| Compound | Symmetry | System | Functional | Substitution energy [eV] |
|---|---|---|---|---|
| TiIrCo₂ | P4/mmm | zirconium-on-titanium substitution (Zr_Ti), substitution level 1/8 | PET-OMAD-S (machine-learned potential) | 0.4 |